First-principles data

- PbCu16Be7Ge8Te32 in P1: HSEsol net magnetization 0.0 Bohr magnetons per atom
- Mg2TaN3 in Cmcm: r2SCAN calculated energy band gap 2.3 eV
- CoZnGa intermetallic in P4/nmm: r2SCAN incompressibility 136 GPa
- niobium molybdenum nitride (Nb7MoN12) in Pm, point defect Vac_N×: r2SCAN vacancy-induced change in total magnetic moment 0.00 μB
- barium silver silicide (Ba4Ag3Si20) in R3c, (12-32) facet: r2SCAN surface formation energy 0.9 J m-2
- Zr3TaBN3 in Cmcm: r2SCAN V/N 12 Å3/atom
- Na2Ca6Mn8Si15H3O42(BO3) in P1, (010) surface: r2SCAN+U (remark: may be polar) surface formation energy 1.0 J m-2
- cobalt chromium oxide (Co2Cr3O12) in P2_1/c: r2SCAN shear modulus 48 GPa, Young's modulus 109 GPa
- Hf8N in Pnnm, (120) surface: r2SCAN surface formation energy 2.2 J m-2
- zinc gallium sulfide (Zn2Ga2S5) in C2, (32-1) facet: r2SCAN surface formation energy 0.6 J m-2
- nickel palladium silicide (NiPd3Si4) in C2/m: r2SCAN formation energy per atom -0.4 eV per atom
- Sc(TeO3)(OH) in P2_1/m, (001) facet: r2SCAN+rVV10 surface formation energy 0.3 J m-2